DFT results

Calculations on MoScF6 [Fm-3m] with r2SCAN+U (remark: has imaginary modes) yield a most negative vibrational frequency of the lattice of -35 cm^-1, an ω_max of 669 cm^-1 and a maximum ωLO(Γ) of 663 cm^-1. With r2SCAN+rVV10, we obtain for SnCa3Te4 [P4/mmm] an ω_max of 214 cm^-1, a maximum ωLO(Γ) of 210 cm^-1, a phonon band centre of 113 cm^-1, a Debye temperature from the mean phonon frequency of 217 K, a max. phononic bandgap width of 21 cm^-1 and a phonon zero-point energy EZP of 21.0 meV/atom. With r2SCAN, we obtain for CuLa3GeS7 [P6_3] a per-axis rms displacement of La atoms from equilibrium at 0 K of 0.036 angstrom, a per-axis rms displacement of Cu atoms from equilibrium at 0 K of 0.050 angstrom, a per-axis rms displacement of Ge atoms from equilibrium at 0 K of 0.040 angstrom and a per-axis rms displacement of S atoms from equilibrium at 0 K of 0.052 angstrom. With HSE06 + spin-orbit coupling, we obtain for p-type transport in TaKB2O6 [Pmn2_1] a Seebeck coefficient S at T = 600 K and doping concentration 1e+18 cm⁻³ of 767 uV/K, a Seebeck coefficient S at T = 600 K and doping concentration 1e+19 cm⁻³ of 568 uV/K, a Seebeck coefficient S at T = 600 K and doping concentration 1e+20 cm⁻³ of 370 uV/K and a Seebeck coefficient S at T = 600 K and doping concentration 1e+21 cm⁻³ of 170 uV/K.